- CoNiCu3Al5 in P4mm, (110) surface, 6.2 Å film: DFT (r2SCAN) workfunction 4.8 eV
- tetragonal TiPd$_8$(001) in I4/mmm, tetragonal, 7.7 Å film: hybrid DFT (HSE06) workfunction 4.8 eV